First-principles data

## SiH3I on the Si-terminated (021) facet of TiSi2 in the C49 structure (axis convention a < c < b)
detailed balance with unit sticking on optB88-vdW//rev-vdW-DF2 results
remark: the same calculation in rev-vdW-DF2 missed its lab check on binding energies; some starts fell apart, so it may be short-lived
log₁₀ of the desorption rate coefficient in s⁻¹ at 200 °C: 12.7
log₁₀ of the desorption rate coefficient in s⁻¹ at 300 °C: 13.3
log₁₀ of the desorption rate coefficient in s⁻¹ at 400 °C: 13.6

## CH4 adsorbed on Ru(10-11)
detailed balance with unit sticking on optB88-vdW//rev-vdW-DF2 results
remark: the same calculation in rev-vdW-DF2 missed its lab check on binding energies
log₁₀ of the desorption rate coefficient in s⁻¹ at 200 °C: 11.2
log₁₀ of the desorption rate coefficient in s⁻¹ at 300 °C: 11.4
log₁₀ of the desorption rate coefficient in s⁻¹ at 400 °C: 11.5